First-principles data

Crystal & Space group & Case & Functional & Remark & Electron band mass [m_0] \\
\hline
Ruddlesden–Popper Na2La2Ti3O10 & - & - & LDA & - & 0.55 \\
monoclinic ordered Sn0.25Ge0.75O2 & C2/m, no. 12 & - & PBE & - & 0.18 \\
tetragonal SnSi2C3 & I-4m2, no. 119 & - & PBEsol & - & 0.29 \\
HfS2 & - & isolated sheet & RPBE & - & 0.42 \\
hexagonal Rb5AgTe3 & P-62m, no. 189 & 4 GPa & PBE+D3(BJ) & - & 0.22 \\
In3Al3P4As2 & Cm & +1.6% biaxial strain in the (010) plane, other dimensions held & PBEsol+D3 & - & 0.10 \\
monoclinic GaAlO3 & Cm, no. 8 & (001) in-plane biaxial strain of -3%, no out-of-plane cell relaxation & mBJ & - & 0.40 \\
trigonal ordered PbZnS1.5Se0.5 & P3m1, no. 156 & - & AM05+U & - & 0.72 \\
trigonal Mg4TiSiO8 & P3m1, no. 156 & - & PBEsol & doubtful & 7.53 \\
rhombohedral Sc2O3 & R3m, no. 160 & uniaxial strain ε = +2.4% along [11-20] & PBE & doubtful & 0.91 \\
β-Li3PO4 & Pmn21 & +2.4% uniaxial strain along [001], other dimensions held & rSCAN & - & 0.60 \\
tetragonal ordered ZnSe0.25Te0.75 & I-42m, no. 121 & - & r2SCAN & - & 0.12 \\
monoclinic ordered CuIn0.5Ga0.5O2 & P2/m, no. 10 & uniaxial strain ε = -3% along [100] & LDA & - & 0.48 \\
In2TeSe & R3m & -4.5% biaxial strain in the (0001) plane & LDA & - & 0.07 \\
trigonal Zn6SSe3Te2 & P3m1, no. 156 & 1.5 GPa & PW91 & - & 0.10 \\
rhombohedral Mg2TiGeO6 & R3, no. 146 & +1.6% strain along [0001], no Poisson relaxation & LDA & - & 1.25 \\
orthorhombic ordered SrHf0.5Ti0.5O3 & Amm2, no. 38 & - & PBE & doubtful: the k-points may have missed a band edge, or a crossing of bands & 2.27 \\
tetragonal ScNbO4 & P-4m2, no. 115 & - & PBE & doubtful & 0.61 \\
vacancy-ordered double perovskite Cs2TeCl6 & Fm-3m & - & LDA & - & 0.68 \\
SiF4 & - & isolated sheet & LDA & - & 0.63 \\
PbSb2O6-type SrSb2O6 & P-31m & - & MS2 & - & 0.40 \\
monoclinic YNbO4 & P21, no. 4 & uniaxial strain ε = +2.25% along [001] & r2SCAN & - & 1.89 \\
trigonal In3Ga2AlN6 & P3m1, no. 156 & - & PBE & - & 0.06 \\
rhombohedral In6AlP7 & R3m, no. 160 & - & PBE & - & 0.06 \\
monoclinic SnMgSiGeN4 & Cm, no. 8 & under biaxial strain of +2% in the (001) plane & mBJ & - & 0.76 \\
alpha-GeS & - & - & LDA+SOC & - & 0.25 \\
rhombohedral ordered Sn0.5Ge0.5AlO3 & R3, no. 146 & - & PBEsol & - & 0.70 \\
α-SnSe & - & uniaxial strain ε = +0.5% along [100] & rev-vdW-DF2 & doubtful: the k-points may have missed a band edge, or a crossing of bands & 0.21 \\
ScAl2N3 & Cm & - & PBEsol & - & 0.79 \\
TiZrO4 & Pmmn & - & PBE & - & 0.95 \\
monoclinic HfSi2O6 & C2, no. 5 & - & PBE & - & 1.16 \\
W3MoO12 & Pmm2 & +3% uniaxial strain along [001] & PBEsol & doubtful & 0.24 \\